Calculated properties

formula	system	method	remark	Em^vac along [1-10] for Si [eV]	Em^vac along [11-6] for Si [eV]
Si self-diffusion along the Σ19 (331)[1-10] symmetric tilt grain boundary in diamond-cubic Si	charge state of the defect: 0	DFT-r2SCAN	not checked against measurements; not relaxed in its magnetic state	1.17	1.65